DFT results

Formula	Symmetry	Functional	Volume [Å³/atom]
ordered ScTa₀.₅Nb₀.₅O₄	No. 3	LDA	11
In2Hf2O7	C2/m	PET-OMat-S (machine-learned potential)	16